{"compound": "TiCl₃ (titanium(III) chloride)", "space_group": "C2/m, No. 12", "method": "hybrid DFT (HSE06)", "maximum absolute site-projected moment within Ti spheres [Bohr magnetons]": 0.81}
{"compound": "C₁₄H₂₀Co₃N₂₂O₁₀", "space_group": "P1̄, No. 2", "method": "r2SCAN+rVV10 shifted to the HSE06 gap", "589 nm refractive index along an indicatrix axis inclined at 28° to b": 1.55, "principal refractive index at 589 nm (axis inclined 14° to c)": 1.65, "RI at 589 nm (vibration direction 43° from a)": 1.75}
{"compound": "Sr3ZnCoO6", "space_group": "P-1", "method": "r2SCAN+U shifted to the HSE06 gap", "direct absorption onset at α = 1 μm⁻¹ [eV]": 2.99, "theoretical onset energy in excess of the band gap E_g [eV]": 0.13, "direct absorption onset at α = 10 μm⁻¹ [eV]": 3.48, "direct optical absorption coefficient α at λ = 589 nm [per μm]": 0.00, "η_max of an ideal 0.5 μm thick solar cell (direct transitions only) [%]": 4.7}
{"compound": "VCo5Al4", "space_group": "P4/mmm", "method": "DFT (r2SCAN)", "bulk modulus K [GPa]": 182}
{"compound": "SrYAgTe3", "space_group": "Cmcm", "method": "r2SCAN+rVV10", "band-gap shift per unit pressure [meV/GPa]": -48.4, "theoretical bandgap volume deformation potential α_V [eV]": 2.01, "theoretical slope of the minimum direct gap vs. ln(V/V_0) [eV]": 1.13, "B [GPa]": 41.6}
{"compound": "C15H14FNO2", "space_group": "P-1", "method": "r2SCAN+rVV10", "mean Bader atomic volume of carbon [Å3]": 10.0, "mean Bader atomic volume of hydrogen [Å3]": 5.8, "mean Bader atomic volume of oxygen [Å3]": 17.7, "mean Bader atomic volume of nitrogen [Å3]": 13.0, "mean Bader atomic volume of fluorine [Å3]": 15.4}
{"compound": "Au₃Sb₂Te₂", "space_group": "P1̄, No. 2", "method": "r2SCAN+rVV10", "reflectivity at 450 nm [%]": 50, "reflectivity at 550 nm [%]": 52, "reflectivity at 633 nm [%]": 52, "reflectivity at 650 nm [%]": 52}
{"compound": "TaRhIr₂", "space_group": "P4/mmm, No. 123", "method": "DFT (r2SCAN)", "bulk resistivity times mean free path along the axis where the product is largest [×10⁻¹⁶ Ω m²]": 13.2}